LDA on rescaled PBEsol geometries gives the step along [1-10] on the (110) surface of copper (Fm3̄m, no. 225) (no reconstruction, monolayer-high) (remark: not checked against measurements; not converged with the slab's thickness or the k-mesh; not resolved from the numerical error) a step-step repulsion coefficient A (in an energy per length of A/w² for terraces of width w) of 80 meV Å.